Computed values

Hf₅Sb₄ [No. 87]; MACE-MPA-0 (machine-learned potential) (remark: without LO-TO splitting); ω_max(Γ): 125 1/cm
Zr₂MnCu [No. 71]; r²SCAN; density of states N(E) averaged over approximately E_F ± 0.4 eV: 0.778 states/eV per atom
ordered In₀.₅Ga₀.₅As [No. 156], under biaxial strain of +0.8% in the (10-10) plane; r²SCAN (remark: doubtful: the gap is so narrow that the bands may be crossed or inverted); calculated band gap E_g: 0.02 eV [observed: In0.5Ga0.5As (alloy, F-43m): band gap 0.72 eV (polycrystal, 300 K, direct, n = 5e16 to 2.5e18 cm-3, photoconductivity)]
PbMg₄SSe₄ [No. 160]; r²SCAN; orientationally averaged effective hole mass (harmonic average): 0.583 m₀
LaRuOsSi₂ [No. 119]; r²SCAN; c33: 167.9 GPa; c44: 81.08 GPa; Poisson's ratio (Voigt–Reuss–Hill average): 0.239; longitudinal sound velocity v_l (polycrystalline): 5.206 km/s; speed of sound (shear waves, polycrystal): 3.050 km/s; Debye temperature derived from elastic moduli: 384.7 K
Ti₂IrPtNi₂Al₂ [No. 115]; PBEsol+DMFT; calculated band gap E_g: 0.00 eV
Na₂CdSnSSe₃ [No. 8]; HSE; heat of formation: -0.84 eV/atom
Sn3SeTe2 [I4/mmm], at 3 GPa; GGA-PBEsol; mean atomic volume: 28.0 A^3/atom
C7Si5 [Pm]; r²SCAN; calculated band gap E_g: 0.00 eV
ordered In₀.₅Ga₀.₅P₀.₂₅Sb₀.₇₅ [No. 115]; HSE; calculated E_g (direct): 0.419 eV
RbTaP₂O₈ [No. 12], +0.5% strain applied along the [001] axis; HSE; mean atomic volume: 16.4 A^3/atom
B19 WIr [No. 51]; r²SCAN; density of states N(E) averaged over approximately E_F ± 0.2 eV: 0.591 states/eV per atom; avg. Fermi velocity v_F: 6.040 10⁵ m/s; G_VRH: 198.3 GPa; Hill-averaged Young's modulus: 502.3 GPa; Poisson's ratio (Voigt–Reuss–Hill average): 0.267; longitudinal sound velocity v_l (polycrystalline): 5.448 km/s
Sc₂Hf₂CoIrCu₂ [No. 115], under biaxial strain of +1.5% in the (100) plane; PET-OMat-S (machine-learned potential); mean atomic volume: 17.0 A^3/atom
Sr₅LaN₄ [No. 12]; OFR2 (remark: doubtful: the average over energy may be far from the value at the Fermi level itself, and can even change the other way); density of states N(E) averaged over approximately E_F ± 0.2 eV: 0.327 states/eV per atom
Pb2LiCuS2F2 [P-4m2], -2.4% biaxial strain in the (001) plane; r²SCAN; orientationally averaged effective hole mass (harmonic average): 1.097 m₀; ΔE vs. the undeformed cell: 7.371 meV atom⁻¹; avg. in-plane stress (+ = tension): -2.627 GPa
SrAu₅Zn [No. 119]; r²SCAN; density of states N(E) averaged over approximately E_F ± 0.2 eV: 0.352 states/eV per atom